{"compound": "GdScO3", "space_group": "P3m1", "method": "MACE-MPA-0+D3(BJ) (machine-learned potential)", "minimum optical phonon frequency ω_min at the Γ point (imaginary modes negative) [cm^-1]": 140.2}
{"compound": "CuInBr4", "space_group": "P2/m", "method": "DFT (LDA)", "minimum optical phonon frequency ω_min at the Γ point (imaginary modes negative) [cm^-1]": 16.19}